Q: What does r2SCAN give for a Zn atom (bonded to 4 O; 3.42 Å from the defect) at an O vacancy holding two H (charge 0; as two H on metals; the missing O was bonded to 4 Zn; nearest metals Zn at 1.7 Å, Zn at 1.8 Å, Zn at 2.8 Å, Zn at 2.9 Å and Zn at 3.7 Å) in gallium zinc oxide (amorphous, 1 Ga per 5 Zn) (remark: such values missed their lab check; a learned potential made the glass)?
A: The electric quadrupole interaction constant C_Q(⁶⁷Zn) is -15.1 MHz and the EFG tensor asymmetry is 0.81.

Task: estimate the HSE06 on r²SCAN geometries result for a Zn atom (bonded to 4 O; 2.88 Å from the defect) at interstitial H (charge +1; as a hydroxyl; nearest metals Zn at 2.2 Å, Zn at 2.4 Å, Zn at 2.5 Å, Ga at 2.7 Å and Zn at 2.9 Å) in gallium zinc oxide (amorphous, 2 Ga per 1 Zn) (remark: such values missed their lab check; a learned potential made the glass; the sign means little, as η is near 1).
Answer: electric quadrupole interaction constant C_Q(⁶⁷Zn) 13.3 MHz

Task: estimate the r2SCAN result for a Zn atom (bonded to 4 O at 1.87 to 2.11 Å) in amorphous phase of In-Ga-Zn-O with 1:3:6 cation stoichiometry (defect-free, quenched sample 4) (remark: such values missed their lab check; a learned potential made the glass).
Answer: electric quadrupole interaction constant C_Q(⁶⁷Zn) -29.8 MHz and EFG tensor asymmetry 0.40

Q: What does HSE06 on r²SCAN geometries give for a Zn atom (neighbours O at 1.97, 1.98 and 2.02 Å; H at 1.63 Å; nearest metal Zn at 2.63 Å; 1.63 Å from the defect) at an O vacancy holding two H (charge 0; as two H on metals; the missing O was bonded to 1 In and 3 Zn; nearest metals Zn at 1.9 Å, Zn at 2.1 Å, Zn at 2.3 Å, In at 2.6 Å and Zn at 3.1 Å) in amorphous phase of In-Ga-Zn-O with 1:1:4 cation stoichiometry (remark: such values missed their lab check; a learned potential made the glass)?
A: The electric quadrupole interaction constant C_Q(⁶⁷Zn) is 20.4 MHz and the EFG tensor asymmetry is 0.11.

Task: estimate the HSE06 on r²SCAN geometries result for a Zn atom (bonded to 4 O; 3.92 Å from the defect) at interstitial H (charge -1; as H on metal; nearest metals Zn at 1.6 Å, Zn at 1.8 Å, Zn at 2.3 Å, Zn at 3.1 Å and In at 3.3 Å) in indium zinc oxide (amorphous, 1 In per 2 Zn) (remark: such values missed their lab check; a learned potential made the glass; usually not the lowest form at this charge; includes a lasting rearrangement of the glass).
Answer: electric quadrupole interaction constant C_Q(⁶⁷Zn) -23.7 MHz

Task: estimate the LAK on r²SCAN geometries result for a Zn atom (neighbours O at 1.89, 1.93, 2.09 and 2.23 Å; nearest metal Zn at 2.91 Å; 2.14 Å from the defect) at an O vacancy (charge +2; the missing O was bonded to 1 In, 1 Ga and 2 Zn; nearest metals Zn at 2.1 Å, Zn at 2.2 Å, Ga at 2.2 Å, In at 2.3 Å and Ga at 2.9 Å) in amorphous InGaZnO4 quenched at 3 K/ps (remark: such values missed their lab check; a learned potential made the glass).
Answer: electric quadrupole interaction constant C_Q(⁶⁷Zn) -30.4 MHz and EFG tensor asymmetry 0.62

Q: What does r2SCAN give for a Zn atom (neighbours O at 1.95, 1.99, 2.01 and 2.19 Å; nearest metal Zn at 2.77 Å; 2.56 Å from the defect) at an O vacancy (charge +2; the missing O was bonded to 2 In, 1 Ga and 1 Zn; nearest metals Ga at 2.0 Å, In at 2.1 Å, In at 2.5 Å, Zn at 2.6 Å and Zn at 3.2 Å) in amorphous phase of In-Ga-Zn-O with 4:2:3 cation stoichiometry (remark: such values missed their lab check; a learned potential made the glass)?
A: The electric quadrupole interaction constant C_Q(⁶⁷Zn) is 32.6 MHz and the EFG tensor asymmetry is 0.53.

Q: What does LAK on r²SCAN geometries give for a Zn atom (bonded to 5 O at 1.98 to 2.43 Å) in indium zinc oxide (amorphous, 1 In per 3 Zn) (defect-free, quenched sample 3) (remark: such values missed their lab check; a learned potential made the glass)?
A: The electric quadrupole interaction constant C_Q(⁶⁷Zn) is -20.5 MHz.